Computed values

Formula & Space group & Theory & Remark & Formation energy [eV per atom] \\
\hline
KLiAgF6 & P-31c, No. 163 & WC & doubtful: it includes the strain energy of another functional's geometry & -1.78 \\
CsHgScF6 & P312, No. 149 & HSE06 & - & -3.02 \\